First-principles data

| compound | symmetry | case | method | remark | result |
|---|---|---|---|---|---|
| VFe<sub>6</sub>Ge | #166 | - | r2SCAN | - | ρ 7.89 g/cm³; ΔE vs. competing phases 29 meV/atom; E<sub>coh</sub> per atom 4.65 eV/atom; DOS at the Fermi level 0.56 per eV per atom |
| HfNi<sub>3</sub>Ge<sub>2</sub> | #12 | - | LDA | - | repulsive spin-fluctuation interaction strength μ<sub>s</sub> 0.16 |
| CdAlSbTe | #160 | - | r2SCAN+rVV10 | - | r2SCAN-BTE κ<sub>l</sub> ∥ a at 300 K 9.11 W/(m·K); lattice thermal conductivity along the b axis at 300 K (BTE, r2SCAN) 9.11 W/(m·K); c-axis lattice thermal conductivity at 300 K from the Boltzmann transport equation with r2SCAN 6.56 W/(m·K); r2SCAN BTE mean free path Λ<sub>50</sub> at 50% thermal conductivity accumulation at 300 K 54.1 nm; Tr(κ<sub>L</sub>)/3 of the isotopically pure material at 300 K (BTE, r2SCAN functional) 8.42 W/(m·K); four-phonon contribution to the total scattering rate of heat-carrying phonons at 300 K (BTE, r2SCAN) 21.3 % |
| Hg2BeTe3 | Cmc21 | temperature: 300, mass of: Hg, mass: 24.3 | Boltzmann equation in r2SCAN+rVV10, with Hg's mass set to 24.3 | - | four-phonon contribution to the total scattering rate of heat-carrying phonons at 300 K with one element's mass modified (BTE, r2SCAN) 30.4 %; mean free path above which phonons carry half of the heat at 300 K (Boltzmann transport equation, r²SCAN, altered mass for one element) 24.1 nm; κ<sub>L</sub> along a at 300 K (BTE, r2SCAN, one element's mass modified) 1.69 W/(m·K); κ<sub>l</sub>,b (300 K, BTE, r2SCAN, mass substitution on one element) 1.84 W/(m·K); κ<sub>L</sub> along c at 300 K (r2SCAN BTE, mass of one atomic species changed) 1.99 W/(m·K) |
| ZnBeSe2 | I-42d | - | ensemble Monte Carlo (on r2SCAN's valleys corrected by HSE06) | - | electron drift velocity v<sub>d</sub> at E = 20 kV/cm 0.498 10⁷ cm/s |
| Bi3Te2Se | P-3m1 | - | r2SCAN | - | cell volume per atom 34.7 Å3/atom |
| LiCoAsO₄ | Pnma, #62 | - | r2SCAN+U | without scattering by spins | κ<sub>L</sub> along a at 300 K (BTE, r2SCAN+U) 1.69 W/(m·K); lattice thermal conductivity along the b axis at 300 K (BTE, r2SCAN+U) 2.83 W/(m·K); κ<sub>L</sub> along c at 300 K (r2SCAN+U, phonon BTE) 2.57 W/(m·K); largest principal value of the r2SCAN+U BTE lattice thermal conductivity tensor at 300 K 2.83 W/(m·K); r2SCAN+U BTE mean phonon thermal conductivity at 300 K neglecting phonon-isotope scattering 2.37 W/(m·K) |
| Ag<sub>2</sub>CdGeTe<sub>2</sub>Se<sub>2</sub> | #5 | - | r2SCAN+rVV10 | - | calculated E<sub>g</sub> 0.33 eV |
| Ag<sub>2</sub>HgSiSe<sub>3</sub>S | #8 | (001) surface plane | r2SCAN | - | surface energy γ 0.25 J/m^2 |
| MnPdAs | #189 | - | r2SCAN | - | K<sub>0</sub> 119 GPa |
| AgInSeS | #24 | temperature: 300, mass of: S, mass: 79.0 | Boltzmann equation in the hybrid HSE06, with S's mass set to 79 | - | average lattice thermal conductivity at 300 K from the Boltzmann transport equation (HSE06, mass of one element changed) 1.28 W/(m·K); phonon thermal conductivity κ<sub>ph</sub> in the best heat-conducting direction at 300 K from HSE06 Boltzmann transport, with the mass of one atomic species altered 1.42 W/(m·K); phonon thermal conductivity κ<sub>ph</sub> in the lowest-κ direction at 300 K, from the Boltzmann equation with the HSE06 hybrid functional and a modified mass for one element 1.05 W/(m·K); ratio of maximum to minimum directional lattice thermal conductivity at 300 K from the Boltzmann transport equation with HSE06 and a modified atomic mass for one element 1.36; average isotopically pure lattice thermal conductivity at 300 K (BTE, HSE06, atomic mass of one element changed) 1.29 W/(m·K); mean relative phonon linewidth at 300 K (BTE, HSE06, one element's mass changed) 5.56 % |
| TiVP | #62 | (101) surface plane | r2SCAN | - | surface energy γ 2.42 J/m^2 |
| Ag<sub>2</sub>B<sub>2</sub>SeS<sub>3</sub> | #5 | - | Slack's formula on r2SCAN's elastic constants | - | phonon thermal conductivity at T = 300 K (Slack model) 1.69 W/(m·K) |
| ScZr<sub>6</sub>N<sub>8</sub> | #225 | compare: mixture | RPBE | - | volume V from the Hammer–Hansen–Nørskov functional (RPBE) 12.75 Å3/atom; RPBE formation energy -1.489 eV/atom |
| MgV<sub>2</sub>(AsO<sub>4</sub>)<sub>2</sub>F<sub>2</sub> | #1 | - | r2SCAN+U | - | cell volume per atom 12.3 Å3/atom |
| YRh2Si | P63/mmc | - | r2SCAN | - | cell volume per atom 16.5 Å3/atom |
| Co<sub>2</sub>Si<sub>3</sub> | #164 | - | r2SCAN, from the optical spectrum | - | intraband plasma frequency 3.24 eV |
| CaPd<sub>2</sub>Au<sub>4</sub> | #139 | - | r2SCAN | - | formation enthalpy -0.46 eV/atom |
| eta-manganese(II) nitride | #139 | (110) surface plane | r2SCAN | - | surface energy γ 1.01 J/m^2 |
| nickel metavanadate (NiV<sub>2</sub>O<sub>6</sub>) | #15 | - | r2SCAN+U | - | formation enthalpy -2.11 eV/atom |
| Ba<sub>2</sub>ZnSe<sub>3</sub> | #62 | - | r2SCAN | - | ρ 5.31 g/cm³; ΔE vs. competing phases -5 meV/atom; E<sub>coh</sub> per atom 4.07 eV/atom |
| ZrSnO<sub>3</sub> | #148 | - | r2SCAN+U+rVV10 | - | ρ 4.97 g/cm³; ΔE vs. competing phases 165 meV/atom |
| Ba<sub>4</sub>SbCl<sub>5</sub> | #71 | gap: own, wavelength: 2000, thickness: 500 | r2SCAN | - | calculated offset of the absorption edge above E<sub>g</sub> 0.01 eV; calculated E<sub>P</sub> at the smallest direct gap 1.20 eV; index of refraction at 2000 nm 2.03; birefringence Δn at 2000 nm 0.068 |
| sinhalite (MgAlO(BO<sub>3</sub>)) | - | - | DD-r2SCANH | - | difference between the lowest direct and fundamental band gaps (E<sub>dir</sub> − E<sub>g</sub>) in DD-r2SCANH 0.00 eV |